First-principles data

Within DFT-PBEsol, CaGeSb2 (space group P4/mmm) is found to have a magnetic moment of 0.00 μB/atom.
RaTa2N4 (space group I4/mmm) was studied in DFT (r2SCAN), where its magnetic moment equals 0.00 μB/atom.
hexagonal CsMgCl3 (space group P63/mmc) was studied in DFT (r2SCAN), where its magnetic moment equals 0.00 μB/atom.
orthorhombic Zn2PoO3Cl2 (space group Pnma, no. 62) was studied in r2SCAN+rVV10, where its magnetic moment equals 0.00 μB/atom.
Within DFT (r2SCAN), rhombohedral SnSb2Te (space group R-3m, no. 166) is found to have a magnetic moment of 0.00 μB/atom.
K3Li2Th3P4 (space group R-3m) was studied in r2SCAN+rVV10, where its magnetic moment equals 0.00 μB/atom.
Within DFT (r2SCAN), trigonal La4O5Se (space group P-3m1, no. 164) is found to have a magnetic moment of 0.00 μB/atom.
Within PBE0, Li3CrF6 (space group Pna21) is found to have a magnetic moment of 0.00 μB/atom.
triclinic LiHgB3O6 (space group P-1, no. 2) was studied in hybrid DFT (HSE06), where its magnetic moment equals 0.00 μB/atom.
orthorhombic ZnSb2O3Cl2 (space group Pnma, no. 62) was studied in r2SCAN+D4, where its magnetic moment equals 0.00 μB/atom.
Within hybrid DFT (HSE06), orthorhombic CaHfO3 (space group Ima2, no. 46) is found to have a magnetic moment of 0.00 μB/atom.
Li2HfF6 (space group P-31m) was studied in DFT (r2SCAN), where its magnetic moment equals 0.00 μB/atom.
Within vdW-DF3-opt2, monoclinic RhTeCl (space group C2/m, no. 12) is found to have a magnetic moment of 0.00 μB/atom.
Within DFT (r2SCAN), hexagonal Cr2NbN3 (space group P-6m2, no. 187) is found to have a magnetic moment of 0.00 μB/atom.
Within r2SCAN+rVV10, tetragonal LuIn7P8S32 (space group I-4, no. 82) is found to have a magnetic moment of 0.00 μB/atom.
Within vdW-DF3-opt2, orthorhombic K2AuAs (space group Cmcm, no. 63) is found to have a magnetic moment of 0.00 μB/atom.
trigonal CuPSe3 (space group P-31m, no. 162) was studied in DFT-PBEsol, where its magnetic moment equals 0.00 μB/atom.
orthorhombic LaScSe3 (space group Cmcm, no. 63) was studied in rev-vdW-DF2, where its magnetic moment equals 0.00 μB/atom.
Measurements on La2NiMnO6 (P21/c) find a saturation moment per atom of 0.496 μB (double perovskite, ceramic, low temperature). Within r2SCAN+U, La2NiMnO6 (space group P21/c) is found to have a magnetic moment of 0.50 μB/atom.
Within r2SCAN+rVV10, monoclinic ZrBrCl (space group Pm, no. 6) is found to have a magnetic moment of 0.00 μB/atom.
antiperovskite Fe3AgN was studied in DFT (r2SCAN), where its magnetic moment equals 1.62 μB/atom.
Within DFT (r2SCAN), cubic Pd2FeSn (space group Fm-3m, no. 225) (remark: the magnetic order is undecided) is found to have a magnetic moment of 0.85 μB/atom.
Within r2SCAN+rVV10, cubic PbBr2 (space group Fm-3m, no. 225) is found to have a magnetic moment of 0.00 μB/atom.
Within DFT (r2SCAN), monoclinic Sc2Zr2MoTc7 (space group Cm, no. 8) is found to have a magnetic moment of 0.00 μB/atom.
ZnInGaO4 (space group R3m) was studied in r2SCAN+rVV10, where its magnetic moment equals 0.00 μB/atom.
Within DFT (r2SCAN), monoclinic Cs2Li2ZrTe4 (space group C2/m, no. 12) is found to have a magnetic moment of 0.00 μB/atom.
monoclinic CsZnSb (space group P2_1/c, no. 14) was studied in DFT (r2SCAN), where its magnetic moment equals 0.00 μB/atom.
Within DFT (r2SCAN), SrIr2 (space group Fd-3m) is found to have a magnetic moment of 0.16 μB/atom.
Within DFT (r2SCAN), orthorhombic Ti3Ga5 (space group Pmmm, no. 47) is found to have a magnetic moment of 0.00 μB/atom.
Within r2SCAN+rVV10, monoclinic KBr2Cl (space group P2/m, no. 10) is found to have a magnetic moment of 0.00 μB/atom.
monoclinic NiRuSb2 (space group P2_1/m, no. 11) was studied in r2SCAN+rVV10, where its magnetic moment equals 0.00 μB/atom.
monoclinic CsCd4As2I3 (space group C2, no. 5) was studied in r2SCAN+rVV10, where its magnetic moment equals 0.00 μB/atom.